Computed values

## bcc niobium(110) slab, 14.0 Å film
DFT (LDA) results
DOS within ~0.2 eV of E_F: 1.427 states/eV per atom

## rhombohedral SrTiNi2Sb2(11-20) slab (R3m, no. 160), 6.5 Å film
MACE-MPA-0 (machine-learned potential) results
surface energy: 1.03 J/m²

## orthorhombic Cd2HgZnS2Se2 (Aem2, no. 39)
DFT (r2SCAN) results
conduction-band effective mass: 0.10 m0

## orthorhombic ZrTa4C5(010) slab (Immm, no. 71), 9.0 Å film
DFT (PBE) results
surface energy: 1.46 J/m²